Relaxed structures from a DFT study of TiAl (P4/mmm); L10 structure, in compression along [110]

They can include metastable forms, forms that only their symmetry keeps from distorting, and reference structures, such as a clean host or a free molecule. Many lattices were held, and may come from another functional.

The crystal (TiAl), relaxed in r2SCAN with its compressive strain held at 0.8% and its other strains free:
{"group": "Pmmm", "cell": {"a": 2.788, "b": 2.814, "c": 4.075}, "sites": [["Al", "1h", 0.5, 0.5, 0.5], ["Ti", "1a", 0, 0, 0]]}

The crystal (TiAl), relaxed in r2SCAN with its compressive strain held at 2% and its other strains free:
{"group": "Pmmm", "cell": {"a": 2.755, "b": 2.819, "c": 4.095}, "sites": [["Al", "1h", 0.5, 0.5, 0.5], ["Ti", "1a", 0, 0, 0]]}

The crystal (TiAl), relaxed in r2SCAN with its compressive strain held at 4% and its other strains free:
{"group": "Pmmm", "cell": {"a": 2.698, "b": 2.826, "c": 4.126}, "sites": [["Al", "1h", 0.5, 0.5, 0.5], ["Ti", "1a", 0, 0, 0]]}

The crystal (TiAl), relaxed in r2SCAN with its compressive strain held at 6% and its other strains free:
{"group": "Pmmm", "cell": {"a": 2.642, "b": 2.832, "c": 4.158}, "sites": [["Al", "1h", 0.5, 0.5, 0.5], ["Ti", "1a", 0, 0, 0]]}

The crystal (TiAl), relaxed in r2SCAN with its compressive strain held at 8% and its other strains free:
{"group": "Pmmm", "cell": {"a": 2.586, "b": 2.837, "c": 4.193}, "sites": [["Al", "1h", 0.5, 0.5, 0.5], ["Ti", "1a", 0, 0, 0]]}

The crystal (TiAl), relaxed in r2SCAN with its compressive strain held at 10% and its other strains free:
{"group": "Pmmm", "cell": {"a": 2.53, "b": 2.842, "c": 4.232}, "sites": [["Al", "1h", 0.5, 0.5, 0.5], ["Ti", "1a", 0, 0, 0]]}

The crystal (TiAl), relaxed in r2SCAN with its compressive strain held at 12% and its other strains free:
{"group": "Pmmm", "cell": {"a": 2.474, "b": 2.841, "c": 4.28}, "sites": [["Al", "1h", 0.5, 0.5, 0.5], ["Ti", "1a", 0, 0, 0]]}

The crystal (TiAl), relaxed in r2SCAN with its compressive strain held at 14% and its other strains free:
{"group": "Pmmm", "cell": {"a": 2.417, "b": 2.842, "c": 4.33}, "sites": [["Al", "1h", 0.5, 0.5, 0.5], ["Ti", "1a", 0, 0, 0]]}

The crystal (TiAl), relaxed in r2SCAN with its compressive strain held at 16% and its other strains free:
{"group": "Pmmm", "cell": {"a": 2.361, "b": 2.847, "c": 4.369}, "sites": [["Al", "1h", 0.5, 0.5, 0.5], ["Ti", "1a", 0, 0, 0]]}

The crystal (TiAl), relaxed in r2SCAN with its compressive strain held at 18% and its other strains free:
{"group": "Pmmm", "cell": {"a": 2.305, "b": 2.856, "c": 4.379}, "sites": [["Al", "1h", 0.5, 0.5, 0.5], ["Ti", "1a", 0, 0, 0]]}

The crystal (TiAl), relaxed in r2SCAN with its compressive strain held at 20% and its other strains free:
{"group": "Pmmm", "cell": {"a": 2.249, "b": 2.858, "c": 4.424}, "sites": [["Al", "1h", 0.5, 0.5, 0.5], ["Ti", "1a", 0, 0, 0]]}

The crystal (TiAl), relaxed in r2SCAN with its compressive strain held at 22% and its other strains free:
{"group": "Pmmm", "cell": {"a": 2.193, "b": 2.868, "c": 4.462}, "sites": [["Al", "1h", 0.5, 0.5, 0.5], ["Ti", "1a", 0, 0, 0]]}

The crystal (TiAl), relaxed in r2SCAN with its compressive strain held at 24% and its other strains free:
{"group": "Pmmm", "cell": {"a": 2.136, "b": 2.882, "c": 4.478}, "sites": [["Al", "1h", 0.5, 0.5, 0.5], ["Ti", "1a", 0, 0, 0]]}

The crystal (TiAl), relaxed in r2SCAN with its compressive strain held at 26% and its other strains free:
{"group": "Pmmm", "cell": {"a": 2.08, "b": 2.918, "c": 4.486}, "sites": [["Al", "1h", 0.5, 0.5, 0.5], ["Ti", "1a", 0, 0, 0]]}

The crystal (TiAl), relaxed in r2SCAN with its compressive strain held at 28% and its other strains free:
{"group": "Pmmm", "cell": {"a": 2.024, "b": 2.937, "c": 4.518}, "sites": [["Al", "1h", 0.5, 0.5, 0.5], ["Ti", "1a", 0, 0, 0]]}

The crystal (TiAl), relaxed in r2SCAN with its compressive strain held at 30% and its other strains free:
{"group": "Pmmm", "cell": {"a": 1.968, "b": 2.94, "c": 4.54}, "sites": [["Al", "1h", 0.5, 0.5, 0.5], ["Ti", "1a", 0, 0, 0]]}

The crystal (TiAl), relaxed in PBEsol with its compressive strain held at 0.8% and its other strains free:
{"group": "Pmmm", "cell": {"a": 2.774, "b": 2.799, "c": 4.054}, "sites": [["Al", "1h", 0.5, 0.5, 0.5], ["Ti", "1a", 0, 0, 0]]}

The crystal (TiAl), relaxed in PBEsol with its compressive strain held at 2% and its other strains free:
{"group": "Pmmm", "cell": {"a": 2.74, "b": 2.803, "c": 4.077}, "sites": [["Al", "1h", 0.5, 0.5, 0.5], ["Ti", "1a", 0, 0, 0]]}

The crystal (TiAl), relaxed in PBEsol with its compressive strain held at 4% and its other strains free:
{"group": "Pmmm", "cell": {"a": 2.685, "b": 2.809, "c": 4.113}, "sites": [["Al", "1h", 0.5, 0.5, 0.5], ["Ti", "1a", 0, 0, 0]]}

The crystal (TiAl), relaxed in PBEsol with its compressive strain held at 6% and its other strains free:
{"group": "Pmmm", "cell": {"a": 2.629, "b": 2.811, "c": 4.151}, "sites": [["Al", "1h", 0.5, 0.5, 0.5], ["Ti", "1a", 0, 0, 0]]}

The crystal (TiAl), relaxed in PBEsol with its compressive strain held at 8% and its other strains free:
{"group": "Pmmm", "cell": {"a": 2.573, "b": 2.815, "c": 4.19}, "sites": [["Al", "1h", 0.5, 0.5, 0.5], ["Ti", "1a", 0, 0, 0]]}

The crystal (TiAl), relaxed in PBEsol with its compressive strain held at 10% and its other strains free:
{"group": "Pmmm", "cell": {"a": 2.517, "b": 2.815, "c": 4.238}, "sites": [["Al", "1h", 0.5, 0.5, 0.5], ["Ti", "1a", 0, 0, 0]]}

The crystal (TiAl), relaxed in PBEsol with its compressive strain held at 12% and its other strains free:
{"group": "Pmmm", "cell": {"a": 2.461, "b": 2.82, "c": 4.283}, "sites": [["Al", "1h", 0.5, 0.5, 0.5], ["Ti", "1a", 0, 0, 0]]}

The crystal (TiAl), relaxed in PBEsol with its compressive strain held at 14% and its other strains free:
{"group": "Pmmm", "cell": {"a": 2.405, "b": 2.827, "c": 4.317}, "sites": [["Al", "1h", 0.5, 0.5, 0.5], ["Ti", "1a", 0, 0, 0]]}

The crystal (TiAl), relaxed in PBEsol with its compressive strain held at 16% and its other strains free:
{"group": "Pmmm", "cell": {"a": 2.349, "b": 2.839, "c": 4.341}, "sites": [["Al", "1h", 0.5, 0.5, 0.5], ["Ti", "1a", 0, 0, 0]]}

The crystal (TiAl), relaxed in PBEsol with its compressive strain held at 18% and its other strains free:
{"group": "Pmmm", "cell": {"a": 2.293, "b": 2.841, "c": 4.368}, "sites": [["Al", "1h", 0.5, 0.5, 0.5], ["Ti", "1a", 0, 0, 0]]}

The crystal (TiAl), relaxed in PBEsol with its compressive strain held at 20% and its other strains free:
{"group": "Pmmm", "cell": {"a": 2.237, "b": 2.853, "c": 4.404}, "sites": [["Al", "1h", 0.5, 0.5, 0.5], ["Ti", "1a", 0, 0, 0]]}

The crystal (TiAl), relaxed in PBEsol with its compressive strain held at 22% and its other strains free:
{"group": "Pmmm", "cell": {"a": 2.181, "b": 2.87, "c": 4.434}, "sites": [["Al", "1h", 0.5, 0.5, 0.5], ["Ti", "1a", 0, 0, 0]]}

The crystal (TiAl), relaxed in PBEsol with its compressive strain held at 24% and its other strains free:
{"group": "Pmmm", "cell": {"a": 2.125, "b": 2.897, "c": 4.436}, "sites": [["Al", "1h", 0.5, 0.5, 0.5], ["Ti", "1a", 0, 0, 0]]}

The crystal (TiAl), relaxed in PBEsol with its compressive strain held at 26% and its other strains free:
{"group": "Pmmm", "cell": {"a": 2.069, "b": 2.918, "c": 4.461}, "sites": [["Al", "1h", 0.5, 0.5, 0.5], ["Ti", "1a", 0, 0, 0]]}

The crystal (TiAl), relaxed in PBEsol with its compressive strain held at 28% and its other strains free:
{"group": "Pmmm", "cell": {"a": 2.013, "b": 2.927, "c": 4.488}, "sites": [["Al", "1h", 0.5, 0.5, 0.5], ["Ti", "1a", 0, 0, 0]]}

The crystal (TiAl), relaxed in PBEsol with its compressive strain held at 30% and its other strains free:
{"group": "Pmmm", "cell": {"a": 1.957, "b": 2.93, "c": 4.509}, "sites": [["Al", "1h", 0.5, 0.5, 0.5], ["Ti", "1a", 0, 0, 0]]}

The crystal (TiAl), relaxed in RPBE with its compressive strain held at 0.8% and its other strains free:
{"group": "Pmmm", "cell": {"a": 2.822, "b": 2.849, "c": 4.117}, "sites": [["Al", "1h", 0.5, 0.5, 0.5], ["Ti", "1a", 0, 0, 0]]}

The crystal (TiAl), relaxed in RPBE with its compressive strain held at 2% and its other strains free:
{"group": "Pmmm", "cell": {"a": 2.788, "b": 2.854, "c": 4.137}, "sites": [["Al", "1h", 0.5, 0.5, 0.5], ["Ti", "1a", 0, 0, 0]]}

The crystal (TiAl), relaxed in RPBE with its compressive strain held at 4% and its other strains free:
{"group": "Pmmm", "cell": {"a": 2.731, "b": 2.861, "c": 4.171}, "sites": [["Al", "1h", 0.5, 0.5, 0.5], ["Ti", "1a", 0, 0, 0]]}

The crystal (TiAl), relaxed in RPBE with its compressive strain held at 6% and its other strains free:
{"group": "Pmmm", "cell": {"a": 2.675, "b": 2.866, "c": 4.205}, "sites": [["Al", "1h", 0.5, 0.5, 0.5], ["Ti", "1a", 0, 0, 0]]}

The crystal (TiAl), relaxed in RPBE with its compressive strain held at 8% and its other strains free:
{"group": "Pmmm", "cell": {"a": 2.618, "b": 2.871, "c": 4.241}, "sites": [["Al", "1h", 0.5, 0.5, 0.5], ["Ti", "1a", 0, 0, 0]]}

The crystal (TiAl), relaxed in RPBE with its compressive strain held at 10% and its other strains free:
{"group": "Pmmm", "cell": {"a": 2.561, "b": 2.874, "c": 4.283}, "sites": [["Al", "1h", 0.5, 0.5, 0.5], ["Ti", "1a", 0, 0, 0]]}

The crystal (TiAl), relaxed in RPBE with its compressive strain held at 12% and its other strains free:
{"group": "Pmmm", "cell": {"a": 2.504, "b": 2.873, "c": 4.336}, "sites": [["Al", "1h", 0.5, 0.5, 0.5], ["Ti", "1a", 0, 0, 0]]}

The crystal (TiAl), relaxed in RPBE with its compressive strain held at 14% and its other strains free:
{"group": "Pmmm", "cell": {"a": 2.447, "b": 2.879, "c": 4.374}, "sites": [["Al", "1h", 0.5, 0.5, 0.5], ["Ti", "1a", 0, 0, 0]]}

The crystal (TiAl), relaxed in RPBE with its compressive strain held at 16% and its other strains free:
{"group": "Pmmm", "cell": {"a": 2.39, "b": 2.891, "c": 4.404}, "sites": [["Al", "1h", 0.5, 0.5, 0.5], ["Ti", "1a", 0, 0, 0]]}

The crystal (TiAl), relaxed in RPBE with its compressive strain held at 18% and its other strains free:
{"group": "Pmmm", "cell": {"a": 2.333, "b": 2.898, "c": 4.427}, "sites": [["Al", "1h", 0.5, 0.5, 0.5], ["Ti", "1a", 0, 0, 0]]}

The crystal (TiAl), relaxed in RPBE with its compressive strain held at 20% and its other strains free:
{"group": "Pmmm", "cell": {"a": 2.276, "b": 2.901, "c": 4.465}, "sites": [["Al", "1h", 0.5, 0.5, 0.5], ["Ti", "1a", 0, 0, 0]]}

The crystal (TiAl), relaxed in RPBE with its compressive strain held at 22% and its other strains free:
{"group": "Pmmm", "cell": {"a": 2.219, "b": 2.917, "c": 4.499}, "sites": [["Al", "1h", 0.5, 0.5, 0.5], ["Ti", "1a", 0, 0, 0]]}

The crystal (TiAl), relaxed in RPBE with its compressive strain held at 24% and its other strains free:
{"group": "Pmmm", "cell": {"a": 2.162, "b": 2.951, "c": 4.505}, "sites": [["Al", "1h", 0.5, 0.5, 0.5], ["Ti", "1a", 0, 0, 0]]}

The crystal (TiAl), relaxed in RPBE with its compressive strain held at 26% and its other strains free:
{"group": "Pmmm", "cell": {"a": 2.105, "b": 2.977, "c": 4.527}, "sites": [["Al", "1h", 0.5, 0.5, 0.5], ["Ti", "1a", 0, 0, 0]]}

The crystal (TiAl), relaxed in RPBE with its compressive strain held at 28% and its other strains free:
{"group": "Pmmm", "cell": {"a": 2.049, "b": 2.986, "c": 4.558}, "sites": [["Al", "1h", 0.5, 0.5, 0.5], ["Ti", "1a", 0, 0, 0]]}

The crystal (TiAl), relaxed in RPBE with its compressive strain held at 30% and its other strains free:
{"group": "Pmmm", "cell": {"a": 1.992, "b": 2.987, "c": 4.582}, "sites": [["Al", "1h", 0.5, 0.5, 0.5], ["Ti", "1a", 0, 0, 0]]}
